[HSE06 on r²SCAN geometries] amorphous Ga₂O₃ (a-Ga₂O₃), Ga atom (bonded to 4 O; 3.05 Å from the defect) at interstitial H (charge -1; as a hydroxyl; nearest metals Ga at 2.5 Å, Ga at 2.6 Å, Ga at 2.6 Å, Ga at 2.7 Å and Ga at 3.0 Å) (remark: such values missed their lab check; a learned potential made the glass; metals trap two of the electrons, and in HSE06 such forms are almost never as stable as charge +1): ⁷¹Ga quadrupolar coupling constant C_Q = -17.5 MHz
[DFT-r2SCAN] amorphous InGaZnO₄ with a low mass density of 5.24 g cm⁻³, Ga atom (bonded to 5 O; to 4 O without the defect; 2.96 Å from the defect) at interstitial H (charge -1; as a hydroxyl; nearest metals Zn at 2.7 Å, In at 2.7 Å, Ga at 3.0 Å, Ga at 3.1 Å and In at 3.2 Å) (remark: such values missed their lab check; a learned potential made the glass; metals trap two of the electrons, and in HSE06 such forms are almost never as stable as charge +1; includes a lasting rearrangement of the glass; the sign means little, as η is near 1): ⁷¹Ga quadrupolar coupling constant C_Q = 15.9 MHz, quadrupole asymmetry parameter η = 0.97
[DFT-r2SCAN] In-Ga-O in the amorphous phase (In:Ga at. ratio 1:5), Ga atom (bonded to 5 O; 3.76 Å from the defect) at interstitial H (charge -1; as H on metal; nearest metals Ga at 1.6 Å, Ga at 2.6 Å, Ga at 3.1 Å, Ga at 3.2 Å and Ga at 3.3 Å) (remark: such values missed their lab check; a learned potential made the glass; usually not the lowest form at this charge): ⁷¹Ga quadrupolar coupling constant C_Q = 18.2 MHz, quadrupole asymmetry parameter η = 0.80
[DFT-r2SCAN] Ga-Zn-O in the amorphous phase (Ga:Zn at. ratio 1:1), Ga atom (bonded to 4 O at 1.82 to 1.93 Å), quenched sample no. 1, free of defects (remark: such values missed their lab check; a learned potential made the glass): ⁷¹Ga quadrupolar coupling constant C_Q = -23.0 MHz, quadrupole asymmetry parameter η = 0.80
[LAK on r²SCAN geometries] a-In–Ga–Zn–O with cation ratio In:Ga:Zn = 4:1:1, Ga atom (with a share of the trapped electrons; neighbours O at 1.94, 1.97, 2.01 and 2.02 Å; nearest metal In at 2.77 Å; 4.69 Å from the defect) at interstitial H (charge -1; as a hydroxyl; nearest metals In at 2.6 Å, In at 2.6 Å, Zn at 2.7 Å, In at 2.8 Å and In at 2.8 Å) (remark: such values missed their lab check; a learned potential made the glass; metals trap two of the electrons, and in HSE06 such forms are almost never as stable as charge +1): ⁷¹Ga quadrupolar coupling constant C_Q = 17.5 MHz, quadrupole asymmetry parameter η = 0.17
[HSE06 on r²SCAN geometries] amorphous Ga-Zn oxide (Ga:Zn = 5:1), Ga atom (bonded to 5 O; to 4 O without the defect; 2.96 Å from the defect) at an O vacancy holding one H (charge -1; as H on metal; the missing O was bonded to 3 Ga; nearest metals Ga at 1.5 Å, Ga at 1.7 Å, Ga at 1.9 Å, Ga at 3.3 Å and Ga at 3.5 Å) (remark: such values missed their lab check; a learned potential made the glass; metals trap two of the electrons, and in HSE06 such forms are almost never as stable as charge +1; the sign means little, as η is near 1): ⁷¹Ga quadrupolar coupling constant C_Q = -21.8 MHz
[HSE06 on r²SCAN geometries] amorphous In-Ga-Zn oxide (In:Ga:Zn = 2:1:2), Ga atom (bonded to 4 O; 3.60 Å from the defect) at an O vacancy holding one H (charge +1; as H on metal; the missing O was bonded to 1 In, 1 Ga and 1 Zn; nearest metals Ga at 1.6 Å, Zn at 2.0 Å, In at 2.4 Å, Zn at 3.5 Å and Zn at 3.7 Å) (remark: such values missed their lab check; a learned potential made the glass): ⁷¹Ga quadrupolar coupling constant C_Q = -7.6 MHz
[HSE06 on r²SCAN geometries] a-In–Ga–Zn–O with cation ratio In:Ga:Zn = 1:1:2, Ga atom (bonded to 4 O at 1.82 to 1.89 Å), quenched sample no. 5, free of defects (remark: such values missed their lab check; a learned potential made the glass): ⁷¹Ga quadrupolar coupling constant C_Q = 17.6 MHz
[HSE06 on r²SCAN geometries] a-In–Ga–Zn–O with cation ratio In:Ga:Zn = 2:2:1, Ga atom (bonded to 4 O; 3.17 Å from the defect) at interstitial H (charge -1; as H on metal; nearest metals In at 1.8 Å, In at 1.9 Å, Ga at 2.7 Å, Ga at 3.2 Å and In at 3.4 Å) (remark: such values missed their lab check; a learned potential made the glass; usually not the lowest form at this charge): ⁷¹Ga quadrupolar coupling constant C_Q = 15.7 MHz
[HSE06 on r²SCAN geometries] In-Ga-O in the amorphous phase (In:Ga at. ratio 1:1), Ga atom (bonded to 4 O; 2.85 Å from the defect) at an O vacancy holding one H (charge +1; as H on metal; the missing O was bonded to 2 In and 1 Ga; nearest metals In at 1.8 Å, In at 2.0 Å, Ga at 2.8 Å, In at 3.6 Å and Ga at 3.7 Å) (remark: such values missed their lab check; a learned potential made the glass; includes a lasting rearrangement of the glass): ⁷¹Ga quadrupolar coupling constant C_Q = -19.4 MHz
[LAK on r²SCAN geometries] amorphous In-Ga-Zn oxide (In:Ga:Zn = 3:1:2), Ga atom (bonded to 4 O; 3.29 Å from the defect) at interstitial H (charge -1; as a hydroxyl; nearest metals Ga at 2.5 Å, In at 2.8 Å, Zn at 2.8 Å, Zn at 3.2 Å and Ga at 3.3 Å) (remark: such values missed their lab check; a learned potential made the glass; it may ionize in a larger cell; metals trap two of the electrons, and in HSE06 such forms are almost never as stable as charge +1): ⁷¹Ga quadrupolar coupling constant C_Q = -17.9 MHz
[HSE06 on r²SCAN geometries] amorphous In-Ga-Zn oxide (In:Ga:Zn = 1:4:1), Ga atom (bonded to 5 O at 1.86 to 2.16 Å), defect-free, quenched sample 2 (remark: such values missed their lab check; a learned potential made the glass): ⁷¹Ga quadrupolar coupling constant C_Q = 12.2 MHz
[HSE06 on r²SCAN geometries] In-Ga-O in the amorphous phase (In:Ga at. ratio 2:1), Ga atom (bonded to 4 O; 2.28 Å from the defect) at interstitial H (charge -1; as H on metal; nearest metals In at 1.8 Å, In at 2.2 Å, Ga at 2.3 Å, In at 2.6 Å and Ga at 3.5 Å) (remark: such values missed their lab check; a learned potential made the glass; usually not the lowest form at this charge): ⁷¹Ga quadrupolar coupling constant C_Q = 34.7 MHz
[LAK on r²SCAN geometries] amorphous Ga-Zn oxide (Ga:Zn = 1:2), Ga atom (bonded to 4 O; 3.17 Å from the defect) at interstitial H (charge +1; as a hydroxyl; nearest metals Ga at 2.4 Å, Zn at 2.4 Å, Zn at 2.4 Å, Zn at 2.7 Å and Zn at 2.9 Å) (remark: such values missed their lab check; a learned potential made the glass; includes a lasting rearrangement of the glass): ⁷¹Ga quadrupolar coupling constant C_Q = 25.6 MHz
[LAK on r²SCAN geometries] a-In–Ga–Zn–O with cation ratio In:Ga:Zn = 10:1:1, Ga atom (bonded to 4 O; 3.53 Å from the defect) at an O vacancy holding one H (charge +1; as H on metal; the missing O was bonded to 2 In, 1 Ga and 1 Zn; nearest metals In at 2.1 Å, Zn at 2.2 Å, In at 2.2 Å, Ga at 2.4 Å and In at 3.6 Å) (remark: such values missed their lab check; a learned potential made the glass): ⁷¹Ga quadrupolar coupling constant C_Q = -15.8 MHz
[LAK on r²SCAN geometries] a-In–Ga–Zn–O with cation ratio In:Ga:Zn = 3:1:1, Ga atom (bonded to 4 O at 1.83 to 1.88 Å), quenched sample no. 2, free of defects (remark: such values missed their lab check; a learned potential made the glass): ⁷¹Ga quadrupolar coupling constant C_Q = 20.4 MHz
[HSE06 on r²SCAN geometries] amorphous In-Ga-Zn oxide (In:Ga:Zn = 1:1:4), Ga atom (bonded to 4 O; 3.82 Å from the defect) at an O vacancy (charge 0; the missing O was bonded to 2 In and 2 Zn; nearest metals In at 1.8 Å, In at 2.2 Å, Zn at 2.4 Å, Zn at 3.0 Å and Zn at 3.4 Å) (remark: such values missed their lab check; a learned potential made the glass; it may ionize in a larger cell): ⁷¹Ga quadrupolar coupling constant C_Q = -10.9 MHz
[HSE06 on r²SCAN geometries] a-In–Ga–Zn–O with cation ratio In:Ga:Zn = 1:3:2, Ga atom (bonded to 4 O; to 6 O without the defect; 2.20 Å from the defect) at an O vacancy holding one H (charge +1; as H on metal; the missing O was bonded to 2 In, 1 Ga and 1 Zn; nearest metals In at 2.1 Å, In at 2.2 Å, Ga at 2.2 Å, Zn at 2.6 Å and Zn at 3.6 Å) (remark: such values missed their lab check; a learned potential made the glass): ⁷¹Ga quadrupolar coupling constant C_Q = 28.3 MHz
[HSE06 on r²SCAN geometries] a-In–Ga–Zn–O with cation ratio In:Ga:Zn = 1:2:1, Ga atom (bonded to 4 O; 2.99 Å from the defect) at an O vacancy holding one H (charge +1; as H on metal; the missing O was bonded to 2 In and 1 Ga; nearest metals In at 2.0 Å, In at 2.1 Å, Ga at 3.0 Å, In at 3.3 Å and Zn at 3.3 Å) (remark: such values missed their lab check; a learned potential made the glass): ⁷¹Ga quadrupolar coupling constant C_Q = 47.3 MHz
[DFT-r2SCAN] a-In–Ga–Zn–O with cation ratio In:Ga:Zn = 1:3:6, Ga atom (bonded to 4 O at 1.84 to 1.90 Å), quenched sample no. 2, free of defects (remark: such values missed their lab check; a learned potential made the glass): ⁷¹Ga quadrupolar coupling constant C_Q = 13.7 MHz, quadrupole asymmetry parameter η = 0.25
[LAK on r²SCAN geometries] amorphous In-Ga-Zn oxide (In:Ga:Zn = 2:1:1), Ga atom (neighbours O at 1.83, 1.87, 1.88 and 1.92 Å; nearest metal Ga at 2.73 Å; 2.25 Å from the defect) at an O vacancy (charge +2; the missing O was bonded to 2 Ga and 1 Zn; nearest metals Zn at 2.0 Å, Ga at 2.2 Å, Ga at 2.3 Å, Ga at 2.5 Å and Ga at 3.3 Å) (remark: such values missed their lab check; a learned potential made the glass): ⁷¹Ga quadrupolar coupling constant C_Q = 39.7 MHz, quadrupole asymmetry parameter η = 0.27